Formula  Symmetry  Method  Result
B1 Eu1 Pt3  No. 99  DFT-r2SCAN  total magnetic moment per atom 0.00 μB/atom
Ir1 Sb1 Th1  No. 186  DFT-r2SCAN  calculated density 12.53 g cm⁻³; E<sub>hull</sub> (compound itself excluded from the hull) 68 meV atom⁻¹; atomisation energy per atom 6.19 eV/atom; total DOS at the Fermi energy 0.26 per eV per atom